[r²SCAN] InGaZnO₄ (amorphous, quench rate = 270 K/ps), O atom (bonded to 1 In and 1 Ga; to 1 In and 2 Ga without the defect; 2.62 Å from the defect) at an O vacancy (charge +2; the missing O was bonded to 2 In and 1 Ga; nearest metals In at 2.6 Å, In at 2.6 Å, Zn at 2.8 Å, In at 2.9 Å and Ga at 3.1 Å) (remark: such values missed their lab check; a learned potential made the glass): ¹⁷O C_Q = 4.66 MHz, ηQ = 0.68